Computed values

Within r2SCAN with HSE06 band edges, a fluorine-on-oxygen substitution in La6MoO12 (R-3) (18f site at (0.04, 0.18, 0.89), most favorable growth conditions for the defect) (remark: further charges may be stable) is found to have a defect formation energy at the valence band maximum (q = +1) of -2.48 eV and a defect formation energy at the valence band maximum (q = 0) of 0.18 eV.
Within r2SCAN+rVV10 with HSE06 band edges, a manganese-on-copper substitution in KCuS (Pnma) (at the defect's most favorable μ limit) is found to have a defect formation energy at the valence band maximum (q = 0) of 1.86 eV.
Within r2SCAN+rVV10 with HSE06 band edges, an arsenic-on-selenium substitution in zincblende CdSe (F-43m) (at the defect's most favorable μ limit) is found to have a defect formation energy at the valence band maximum (q = +1) of 0.90 eV, a defect formation energy at the valence band maximum (q = 0) of 0.93 eV and a defect formation energy at the valence band maximum (q = -1) of 1.77 eV.
Within r2SCAN with HSE06 band edges, a magnesium-on-indium substitution in Cu2InAlSe4 (I-42m) (at the defect's most favorable μ limit) is found to have a defect formation energy at the valence band maximum (q = 0) of 0.64 eV and a defect formation energy at the valence band maximum (q = -1) of 0.72 eV.